{"formula": "MgGeN2", "sg": "P3m1", "case": "biaxial ε∥ = -1%, (0001) plane", "xc": "DFT-PBE", "energy relative to the unstrained cell [meV/atom]": 2.529, "mean in-plane stress, positive in tension [GPa]": -3.118}
{"formula": "In3BiO6", "sg": "R3", "case": "biaxial ε∥ = +2.4%, (11-20) plane", "xc": "HSE06@PBE", "calculated band gap [eV]": 2.6}
{"formula": "TaNb3C3", "sg": "R3m", "xc": "DFT-r2SCAN", "volume [Å³/atom]": 12}
{"formula": "Cu7Pd", "sg": "Pmm2", "xc": "PW91", "density of states within about 0.2 eV of the Fermi level [states/eV per atom]": 0.321}